Calculated properties

Calculations on the reaction Ru(EtCp)2 → C14H17Ru* + H* (by C-H scission; Ru(EtCp)2 = bis(ethylcyclopentadienyl)ruthenium) at a full inhibitor layer of butanethiol (bound by BuSH → C4H9* + S* + ½ H2; 2.7 per nm²), less one molecule per cell, on pristine W(110) (1.48 nm² cell) with r2SCAN+rVV10 (remark: not checked against measurements; a spectator ligand has slipped on or left its metal; no path to this product was searched) yield a reaction energy from the separated reactants to the adsorbed products of -1.89 eV.

Calculations on Pb-site P (PPb) in macedonite (lead titanium oxide) with r2SCAN yield an unpaired-spin count for q = +3 of 0.0, an unpaired-spin count for q = +1 of 0.0 and an unpaired-spin count for q = 0 of 1.

With r2SCAN, we obtain for an O atom (bonded to 1 In, 2 Ga and 1 Zn at 1.87 to 2.31 Å) in amorphous In-Ga-Zn oxide (In:Ga:Zn = 2:1:1) (defect-free, quenched sample 3) (remark: such values missed their lab check; a learned potential made the glass; the sign means little, as η is near 1) a ¹⁷O quadrupolar coupling constant C_Q of 3.43 MHz and a ηQ of 0.97.

Calculations on an O self-interstitial neighboring Zn-site Al (O(i)–Al(Zn)) in indium gallium zinc oxide (P2/m) (Ga and Zn ordered in rows, charge -1, C1 symmetry, local vibrational mode: the highest of 5 found about its light atoms) with r2SCAN (remark: further local modes may be missing) yield a mode kinetic energy fraction on the defect O of 0.64, a modal KE fraction (O neighbour, 1.78 Å from defect Al) of 0.14, a squared amplitude of the normalized mass-weighted eigenvector on an O atom close to the defect of 0.06, a mode kinetic energy fraction on the defect Al of 0.06, a modal KE fraction (O neighbour, 1.89 Å from defect Al) of 0.04 and a fraction of the mode's kinetic energy on a Ga atom 1.79 Å from the defect's O atom of 0.03.

With r2SCAN+rVV10, we obtain for the reaction O-H* + RuCp2 → O-Ru(C5H5)* + CpH (RuCp2 = bis(cyclopentadienyl)ruthenium) at a full inhibitor layer of bis(dimethylamino)dimethylsilane (bound by SiMe2(NMe2)2 + H* → SiC4H12N* + C2H7N; 2.1 per nm²) on amorphous SiO2 with 4.1 OH/nm² (1.45 nm² cell) (remark: not checked against measurements; an unconfirmed saddle; one patch of a glass that a learned potential made; the slab has a lower form) a saddle-point energy relative to the isolated reactants of 1.72 eV, an activation barrier from the adsorbed state of 2.44 eV and an increase in TS energy caused by the inhibitor, relative to the uninhibited surface, each at its best site of 1.13 eV.

Calculations on the reaction CoCl2(PMe3)* → CoCl2(PMe3)(g) at the added Co atom (originally bonded to 3 Co) on Co(0001) with an adatom (1.31 nm² cell) with r2SCAN+rVV10 (remark: not checked against measurements; a state may be metastable; another spin state is close in energy) yield an energy to desorb the etch product of 3.85 eV.

With r2SCAN, we obtain for the 12 O atoms (those within 4 Å of the defect) at interstitial H (charge -1; as H on metal; nearest metals Ga at 1.8 Å, In at 1.8 Å, Zn at 2.5 Å, In at 2.8 Å and Ga at 2.8 Å) in a-InGaZnO (In:Ga:Zn = 4:2:3) (remark: not checked against measurements; a learned potential made the glass; usually not the lowest form at this charge; without the cell's charged background, about 0.2 eV higher per unit of positive charge) an average initial-state O 1s core-level binding energy shift relative to the same atoms in the defect-free structure of -0.10 eV.

With r2SCAN+rVV10, we obtain for a short-circuited metal-insulator-metal stack (metal: Rh(111), insulator: wurtzite Al0.67Sc0.33N(0001)) (8 cation planes thick, ordered alloy with zigzag chains of the rarer cation, fcc Rh strained to fit the film, abrupt single-domain model) (remark: not checked against measurements) an out-of-plane polarization at the film center normalized to the bulk value of 100 %.